Computed values

Compound; Space group; Method; Remark; Formation energy [eV/atom]
HfO₆Pb₂Ti; R3m; MACE-MPA-0 (machine-learned potential); -; -2.59
N₂NbZr; P3̄m1; PET-OMat-S (machine-learned potential); -; -1.15
O₈PbSiSn₂; P2; PBEsol; -; -1.67
MoNi₃Ru₃Ti; P4mm; r2SCAN; -; -0.18
Hg₂MgS₅Zn₂; Imm2; MACE-MPA-0 (machine-learned potential); -; -0.65
GeO₆Sr₂Zr; C2/m; SevenNet-0 (machine-learned potential); -; -2.78
MoN₂Ti; Cc; PBE; -; -0.99
Pb3Zn3Sb2WO14; P321; r2SCAN; doubtful: it includes the strain energy of another functional's geometry; -1.60
ScHf3Al12; P4mm; MACE-MPA-0 (machine-learned potential); -; -0.39
Fe₉NdSi₄; I4/mcm; PBE; -; -0.39
HfO₈TaTi₂; Pmmm; revTPSS; doubtful: it includes the strain energy of another functional's geometry; -3.00
Mo₂PSe₂; R3̄m; vdW-DF-cx; doubtful: it includes the strain energy of another functional's geometry; -0.29
Ag₃CMg; Pm3̄m; r2SCAN; doubtful: it includes the strain energy of another functional's geometry; 0.60
ordered Ta₀.₂Nb₀.₈N; Amm2; MACE-MPA-0 (machine-learned potential); -; -1.09
Fe2CoPt; Pmmm; PBEsol; -; -0.06
AsTe2I; Pmma; PBEsol; -; -0.07